Simulation summary

Calculations on the reaction O-Hf(NEtMe)3* + O3 → O-Hf(NEtMe)2(NMeCHMe-OOOH)* (oxidant's insertion; following O-H* + Hf(NEtMe)4 → O-Hf(NEtMe)3* + HNEtMe; the grafted Hf is bonded to one O and one OH of the surface) on silanol-terminated SiO2(101) in the α-cristobalite structure, α_OH = 4.9 OH/nm² (single silanols only) (surface cell area 1.63 nm²) with rev-vdW-DF2//r²SCAN+rVV10 (remark: not checked against measurements; a higher saddle may lie on the way; a spin crossing wasn't calculated; an electron probably moves on adsorption; its electronic state is in doubt; one determinant describes ozone poorly; the surface has already gained unpaired spins) yield a surface reaction barrier from the adsorbed reactant, E_act of 0.34 eV and an overall energy barrier (largest rise from any state to a later one) of 0.34 eV.
With r²SCAN+rVV10, we obtain for the reaction Ge2H6 → GeH3* + GeH3* on bare Si(100), with buckled dimers (p(2×2)) (1.18 nm² cell) (remark: this method missed its lab check on barriers; a lower path may exist) an E_TS − E_IS, with the adsorbed state as initial state (IS) of 0.71 eV and an E_TS − E(separated reactants) of 0.00 eV.